{"compound": "rhombohedral GaInZnO₄", "space_group": "R3m", "system": "substitutional niobium impurity at the indium site (Nb(In)), ordered model, charge +2, no free-carrier scattering, 1e20 defects/cm³", "method": "PBEsol (partly with r²SCAN force constants) + T-matrix and Boltzmann transport", "remark": "the same calculation in r2SCAN missed its lab check on dopants that give free carriers; the defect's scattering is probably a little low; the change in the bonds probably reaches beyond the atoms calculated; the real, disordered material conducts heat much less well", "lattice thermal conductivity perpendicular to the c axis at room temperature [W m⁻¹ K⁻¹]": 20.2, "lattice thermal conductivity along the c axis at room temperature [W m⁻¹ K⁻¹]": 15.8}
{"compound": "4H-SiC", "system": "substitutional scandium impurity at the silicon site (Sc(Si)), 4H polytype, quasi-cubic (k) Si site, charge -1, no free-carrier scattering, 1e20 defects/cm³, averaged over directions", "method": "HSE06 (partly with r²SCAN force constants) + T-matrix and Boltzmann transport", "remark": "the same calculation in r2SCAN missed its lab check on dopants that give free carriers; the defect's scattering is probably a little low; from a small supercell, whose images affect the defect strongly", "lattice thermal conductivity κ_L at room temperature including only the force-constant perturbation of the defect [W m⁻¹ K⁻¹]": 254}
{"compound": "periclase (MgO)", "system": "substitutional arsenic impurity at the magnesium site (As(Mg)), charge +1, no free-carrier scattering, 1e20 defects/cm³", "method": "PBEsol (partly with r²SCAN force constants) + T-matrix and Boltzmann transport", "remark": "the same calculation in r2SCAN missed its lab check on dopants that give free carriers", "lattice thermal conductivity κ_L at room temperature in the mass-only approximation for defect scattering [W m⁻¹ K⁻¹]": 45.5}
{"compound": "cubic C", "space_group": "Fd3̄m", "system": "substitutional cadmium (Cd(C)), charge -2, no free-carrier scattering", "method": "HSE06 (partly with r²SCAN force constants) + T-matrix and Boltzmann transport", "remark": "the same calculation in r2SCAN missed its lab check on dopants that give free carriers; from a small supercell, whose images affect the defect strongly", "phononic thermal conductivity at room temperature with 1 × 10¹⁷ defects per cubic centimeter [W m⁻¹ K⁻¹]": 2580, "lattice thermal conductivity at room temperature for a defect concentration of 1 × 10¹⁸ cm⁻³ [W m⁻¹ K⁻¹]": 2380, "lattice thermal conductivity at room temperature for a defect concentration of 1 × 10¹⁹ cm⁻³ [W m⁻¹ K⁻¹]": 1590, "lattice thermal conductivity κ_L (300 K, 1e20 defects/cm³) [W m⁻¹ K⁻¹]": 506}
{"compound": "wurtzite ZnO", "space_group": "P63mc", "system": "F on O's site, charge +1, no free-carrier scattering, 1e20 defects/cm³, averaged over directions", "method": "PBEsol (partly with r²SCAN force constants) + T-matrix and Boltzmann transport", "remark": "the same calculation in r2SCAN missed its lab check on dopants that give free carriers; the defect's scattering is probably a little low", "lattice thermal conductivity κ_L at room temperature including only the force-constant perturbation of the defect [W m⁻¹ K⁻¹]": 38.9}
{"compound": "β-Si₃N₄", "system": "hydrogen in an interstitial position (Hᵢ), charge +1, no free-carrier scattering, 1e20 defects/cm³, averaged over directions", "method": "PBEsol (partly with r²SCAN force constants) + T-matrix and Boltzmann transport", "remark": "the same calculation in r2SCAN missed its lab check on dopants that give free carriers; the defect's scattering is probably a little low; this method makes the pure crystal's conductivity far too high", "lattice thermal conductivity at room temperature with defect scattering from force-constant changes only (defect mass neglected) [W m⁻¹ K⁻¹]": 141}
{"compound": "wurtzite AlN", "system": "substitutional chlorine impurity at the nitrogen site (Cl(N)), neutral, Cl relaxed off the site, 1e20 defects/cm³, averaged over directions", "method": "r²SCAN + T-matrix and Boltzmann transport", "remark": "this method missed its lab check; the change in the bonds probably reaches beyond the atoms calculated", "lattice thermal conductivity κ_L at room temperature in the mass-only approximation for defect scattering [W m⁻¹ K⁻¹]": 271, "lattice thermal conductivity κ_L at room temperature including only the force-constant perturbation of the defect [W m⁻¹ K⁻¹]": 102}
{"compound": "zinc-blende InP", "space_group": "F4̄3m", "system": "substitutional carbon impurity at the phosphorus site (C(P)), charge -1, no free-carrier scattering, 1e20 defects/cm³", "method": "PBEsol (partly with r²SCAN force constants) + T-matrix and Boltzmann transport", "remark": "the same calculation in r2SCAN missed its lab check on dopants that give free carriers; the defect's scattering is probably a little low", "κ_L (300 K, boundary MFP 20 nm) [W m⁻¹ K⁻¹]": 3.78, "κ_L (300 K, boundary MFP 100 nm) [W m⁻¹ K⁻¹]": 8.79, "κ_L (300 K, boundary MFP 1000 nm) [W m⁻¹ K⁻¹]": 19.8}
{"compound": "alpha-Al2O3", "space_group": "R-3c", "system": "P on O's site, charge +5, P relaxed off the site, like an interstitial beside a vacancy, no free-carrier scattering, averaged over directions", "method": "PBEsol (partly with r²SCAN force constants) + T-matrix and Boltzmann transport", "remark": "the same calculation in r2SCAN missed its lab check on dopants that give free carriers; the defect's scattering is probably a little low", "phononic thermal conductivity at room temperature with 1 × 10¹⁷ defects per cubic centimeter [W m⁻¹ K⁻¹]": 36.4, "lattice thermal conductivity at room temperature for a defect concentration of 1 × 10¹⁸ cm⁻³ [W m⁻¹ K⁻¹]": 36.1, "lattice thermal conductivity at room temperature for a defect concentration of 1 × 10¹⁹ cm⁻³ [W m⁻¹ K⁻¹]": 33.5, "lattice thermal conductivity κ_L (300 K, 1e20 defects/cm³) [W m⁻¹ K⁻¹]": 22.0, "κ_lat(300 K) at a defect concentration of 1×10²¹ cm⁻³ [W m⁻¹ K⁻¹]": 9.74}
{"compound": "zinc-blende Ge₀.₅Si₀.₅", "system": "substitutional beryllium impurity at the silicon site (Be(Si)), ordered model, charge -2, no free-carrier scattering, 1e20 defects/cm³", "method": "PBEsol (partly with r²SCAN force constants) + T-matrix and Boltzmann transport", "remark": "the same calculation in r2SCAN missed its lab check on dopants that give free carriers; the change in the bonds probably reaches beyond the atoms calculated; the real, disordered material conducts heat much less well", "lattice thermal conductivity κ_L at room temperature in the mass-only approximation for defect scattering [W m⁻¹ K⁻¹]": 102, "lattice thermal conductivity κ_L at room temperature including only the force-constant perturbation of the defect [W m⁻¹ K⁻¹]": 83.9}
{"compound": "zinc-blende AlAs", "space_group": "F-43m", "system": "Sb on As's site, neutral, 1e20 defects/cm³", "method": "r²SCAN + T-matrix and Boltzmann transport", "remark": "this method missed its lab check", "κ_L (300 K, boundary MFP 20 nm) [W m⁻¹ K⁻¹]": 7.90, "κ_L (300 K, boundary MFP 100 nm) [W m⁻¹ K⁻¹]": 18.0, "κ_L (300 K, boundary MFP 1000 nm) [W m⁻¹ K⁻¹]": 34.6}
{"compound": "wurtzite GaN", "space_group": "P63mc", "system": "F on N's site, charge +2, no free-carrier scattering, 1e20 defects/cm³, averaged over directions", "method": "r²SCAN + T-matrix and Boltzmann transport", "remark": "this method missed its lab check on dopants that give free carriers", "lattice thermal conductivity κ_L at room temperature in the mass-only approximation for defect scattering [W m⁻¹ K⁻¹]": 239}